Calculated properties

[HSE06] ordered Hf0.5Zr0.5O2 (Pc), Y–Mg complex (YHf–MgHf), polar orthorhombic phase, Hf and Zr in alternate (001) planes, charge 0, spin 1/2, about C1 symmetry, nucleus: Zr with 7 O at 2.05 to 2.27 Å, 2.09 Å from the atom with the most spin (remark: a lower, rearranged state exists; the isotropic part lacks core polarization): ⁹¹Zr anisotropic hyperfine coupling constant b (A∥ = a + 2b) = 0.47 MHz
[PBEsol on HSE06 geometries] monoclinic ZrO2 (P21/c), N on O's site next to N on O's site, charge +3, spin 1/2, on the O site with 3 Zr at a mean 2.09 Å and the O site with 3 Zr at a mean 2.09 Å, about C1 symmetry, nucleus: Zr with 6 O at 2.04 to 2.26 Å and 1 N at 2.49 Å, 2.49 Å from the atom with the most spin (remark: the isotropic part lacks core polarization): ⁹¹Zr anisotropic hyperfine coupling constant b (A∥ = a + 2b) = -3.34 MHz
[PBEsol on HSE06 geometries] ZrSiO4 (I41/amd), Y–F complex (YZr–FO), charge +1, spin 1/2, about C1 symmetry, nucleus: Zr with 8 O at 2.07 to 2.31 Å, 2.2 Å from the atom with the most spin (remark: the isotropic part lacks core polarization): ⁹¹Zr anisotropic hyperfine coupling constant b (A∥ = a + 2b) = 0.33 MHz
[PBEsol on HSE06 geometries] hexagonal La2O3 (P-3m1), Zr replacing La (ZrLa), charge 0, spin 1/2, about Cs symmetry, nucleus: Zr with 5 O at 2.06 to 2.17 Å, part of the defect and with the most spin (remark: hardly checked against measurements for such a metal; this charge is never the stable one; the orbital term is left out, and may be large; the isotropic part lacks core polarization): ⁹¹Zr anisotropic hyperfine coupling constant b (A∥ = a + 2b) = -6.65 MHz
[PBEsol on HSE06 geometries] monoclinic HfO2 (P21/c), Zr on Hf's site next to interstitial N, charge +2, spin 1/2, about C1 symmetry, nucleus: Zr with 7 O at 2.07 to 2.29 Å and 1 N at 2.40 Å, part of the defect, 2.4 Å from the atom with the most spin (remark: the isotropic part lacks core polarization): ⁹¹Zr anisotropic hyperfine coupling constant b (A∥ = a + 2b) = 0.41 MHz
[DD-PBE0 on HSE06 geometries] bixbyite In2O3 (Ia-3), Zr on In's site next to interstitial O, charge 0, spin 1/2, on the In site with 6 O at a mean 2.19 Å, about C1 symmetry, nucleus: Zr with 7 O at 2.01 to 2.23 Å, part of the defect, 2.01 Å from the atom with the most spin (remark: this charge is never the stable one; the isotropic part lacks core polarization): ⁹¹Zr anisotropic hyperfine coupling constant b (A∥ = a + 2b) = 0.55 MHz
[PBEsol on HSE06 geometries] 2H-AlN, Zr–Ti complex (ZrAl–TiAl), charge +1, spin 1/2, about Cs symmetry, nucleus: Zr with 5 N at 2.03 to 2.87 Å, part of the defect, 3.12 Å from the atom with the most spin (remark: hardly checked against measurements for such a metal; the isotropic part lacks core polarization): ⁹¹Zr anisotropic hyperfine coupling constant b (A∥ = a + 2b) = -3.53 MHz
[PBEsol on HSE06 geometries] bixbyite Y2O3, O–Zr complex (O_{i}–Zr_{Y}), charge 0, spin 1/2, on the Y site with 6 O at a mean 2.28 Å, about C1 symmetry, nucleus: Zr with 7 O at 2.12 to 2.25 Å, part of the defect, 2.12 Å from the atom with the most spin (remark: this charge is never the stable one; the isotropic part lacks core polarization): ⁹¹Zr anisotropic hyperfine coupling constant b (A∥ = a + 2b) = 0.62 MHz